- RuRhGa<sub>2</sub> [Fm-3m]: TM computed band gap E<sub>g</sub> 0.00 eV
- Mo<sub>2</sub>W<sub>7</sub> [P-3m1]: HSEsol computed band gap E<sub>g</sub> 0.00 eV
- Sc2Ru3Sn [P-3m1]: LAK computed band gap E<sub>g</sub> 0.00 eV
- BiSbAs<sub>2</sub> [R3m], uniaxial strain ε = +1% along [1-100]: HSEsol computed band gap E<sub>g</sub> 0.00 eV
- SrMg<sub>2</sub>As<sub>2</sub> [P-3m1], uniaxial strain ε = +1.5% along [0001]: GW (G0W0@PBEsol) computed band gap E<sub>g</sub> 1.98 eV
- Nb2Co2NiAl [P2/m]: LDA (VWN) computed band gap E<sub>g</sub> 0.00 eV
- CuHg<sub>2</sub>InTeS<sub>3</sub> [P1], at the lattice parameters of CuHg<sub>2</sub>GaTeS<sub>3</sub>: HISS+SOC computed band gap E<sub>g</sub> 1.17 eV
- TiZrIn [I4mm]: HISS computed band gap E<sub>g</sub> 0.00 eV